{"compound": "Sr2Si3Al", "space_group": "P-6m2", "system": "constrained to the Sr2Ga3Al lattice", "method": "HISS", "remark": "doubtful", "DOS near EF (about ±0.2 eV) [states/eV per atom]": 0.405}
{"compound": "SbAsO4", "space_group": "I4_1/a", "method": "DFT-r2SCAN", "harmonic mean of the directional hole effective masses [mₑ]": 1.080}
{"compound": "BaAg2HfSe4", "space_group": "I222", "method": "PET-OMat-S+D3(BJ) (machine-learned potential)", "B0 [GPa]": 36}
{"compound": "SrSiO3", "space_group": "Pm-3m", "method": "r2SCAN+D4", "remark": "without LO-TO splitting", "maximum zone-center phonon frequency (no LO-TO splitting) [cm-1]": 642}